Simulation summary

scandium metaphosphate(11-1) surface (space group P-1)
functional: r2SCAN meta-GGA
surface energy: 0.89 J/m2

InZn2Zr2(111) surface (space group Cmmm)
functional: r2SCAN meta-GGA
surface energy: 1.57 J/m2

Tb2AgSi3 (space group Fmmm), (110) surface
functional: r2SCAN meta-GGA
surface energy: 1.23 J/m2

BaCu2Zn3(10-11) surface (space group P6/mmm)
functional: r2SCAN+rVV10
remark: perhaps lowered by a distortion
surface energy: 0.92 J/m2

Cu2Hf2In(111) surface (space group P4_2/mnm)
functional: r2SCAN meta-GGA
surface energy: 1.93 J/m2

Ta2Nb3C4 (space group C2/m), (201) surface
functional: r2SCAN meta-GGA
surface energy: 2.21 J/m2

Ba3MgTl(021) surface (space group Pmc2_1)
functional: r2SCAN+rVV10
surface energy: 0.50 J/m2

Sr4CdO5 (space group I4/m), (001) surface
functional: r2SCAN meta-GGA
surface energy: 0.60 J/m2